DFT results

Within r2SCAN meta-GGA, a chemically disordered alloy of Ga0.875Fe0.125As [F-43m] (remark: HSE06's gap comes out narrower than the semilocal one, so one of them is wrong) is found to have a formation energy per atom of -0.4 eV per atom.
A random alloy of MgMo0.75Cr0.25O4 [C2/m] was studied in r2SCAN meta-GGA, where its formation energy per atom equals -2.4 eV per atom.
Within r2SCAN+U, a random alloy of V0.625Ti0.375O2 [Pmma] (remark: The cell didn't keep the structure that is given, since the atoms of one kind of site moved 0.15 Å together, so its values are those of a distorted form) is found to have a formation energy per atom of -2.8 eV per atom.
Within r2SCAN+rVV10, a chemically disordered alloy of In5.25Ga1.75Te10 [R32] is found to have a formation energy per atom of -0.4 eV per atom.
Within r2SCAN+rVV10, a chemically disordered alloy of (Bi0.896Sb0.104)2S3 [Pnma] is found to have a formation energy per atom of -0.4 eV per atom.
NbSiTe [P4/nmm] was studied in r2SCAN+rVV10, where its formation energy per atom equals -0.6 eV per atom.
Within r2SCAN meta-GGA, Sr2GeO4 [Pna21] is found to have a formation energy per atom of -2.7 eV per atom.
Within r2SCAN meta-GGA, YCo5Si3 [P63/m] is found to have a formation energy per atom of -0.5 eV per atom.
Within r2SCAN meta-GGA, NbN [Fm-3m] is found to have a formation energy per atom of -1.1 eV per atom. In experiments on NbN (hexagonal), the formation enthalpy is -56.8 kcal/mol.
A chemically disordered alloy of Mg0.875Zn0.125SiN2 [Pna21] was studied in r2SCAN meta-GGA, where its formation energy per atom equals -1.3 eV per atom.
Within r2SCAN+rVV10, MgSb2F12 [C2] is found to have a formation energy per atom of -2.8 eV per atom.
Within r2SCAN meta-GGA, a random alloy of Cu2ZnSiSe2S2 [Pmn21] is found to have a formation energy per atom of -0.6 eV per atom.